We ran r²SCAN on Mg at the Σ9 (114)[1-10] symmetric tilt grain boundary in bcc W (substituting for W 2.7 Å from the boundary plane, one solute atom per 0.85 nm²) (remark: this method missed its lab check) and found that its E_seg vs. substitutional solute in bulk W (E_seg < 0: segregation favored) is 0.00 eV.